Simulation summary

formula  space group  system  functional  remark  surface energy γ [J m⁻²]
(110) MoPt2 surface  #71  d_slab = 13.5 Å  HSE  doubtful: it includes the strain energy of another functional's geometry  2.15
Au2Cu3In  P-62m  (10-10) surface, 17.0 Å film  r²SCAN  doubtful: the cells may differ in a second way, such as a distortion that only some of them made, so their differences needn't come from the stated change  0.88
(100) AsGaIn4P4 surface  #44  d_slab = 8.2 Å  TM  doubtful: it includes the strain energy of another functional's geometry  0.67
(11-20) BiCa2S surface  #166  d_slab = 8.0 Å  r2SCAN+SOC  -  0.72
Ti3Pd2  P4/mmm  (101) surface, 11.2 Å film  rMS-RPBEl  doubtful: it includes the strain energy of another functional's geometry  2.00
(100) FPRuSr surface  #129  d_slab = 10.0 Å  HISS  doubtful: it includes the strain energy of another functional's geometry  1.32
(100) MgO3Ti surface  #2  d_slab = 15.1 Å  r2SCAN+rVV10  -  1.00
(10-10) SiTi2 surface  #194  d_slab = 3.8 Å  PET-MAD-S 1.6+D3(BJ) (machine-learned potential)  -  2.61
Y3PSb2  I4/mmm  (100) surface, 10.5 Å film  GGA-PBEsol  -  1.20
(010) Pd3Pt4 surface  #71  d_slab = 5.9 Å  r²SCAN  -  1.93
(010) NbPRu surface  #62  d_slab = 5.6 Å  r²SCAN  -  2.64
Sc5Sb4Te  I4/m  (001) surface, 11.6 Å film  HSE  doubtful: it includes the strain energy of another functional's geometry  0.51